{"compound": "Si(100)-(2×1), with one H on each dimer atom", "system": "reaction Si-H* + Ir(acac)3 → Si-Ir(acac)2* + Hacac (ligand exchange on a hydrogen-ended surface), 1.18 nm² cell", "method": "RPBE//r2SCAN+rVV10", "remark": "not checked against measurements", "desorption energy of the volatile product [eV]": -0.70}
{"compound": "(101) surface of α-cristobalite SiO₂ with 4.9 fluorine atoms per square nanometer", "system": "etch step (*O)2SiF2 + HF(g) + HF(g) → (*O)SiF3 + *OH + HF(g) (HF breaking the Si-O back bond, with a second HF as the proton's relay; once the site has reacted with 1 HF), lateral cell size: 1.63 nm²", "method": "HSE06-D3(BJ)//r2SCAN+rVV10 with a ωB97M-V cluster correction", "remark": "not checked against measurements; a better way to the gas may need less", "E_des of the gaseous product [eV]": 0.23}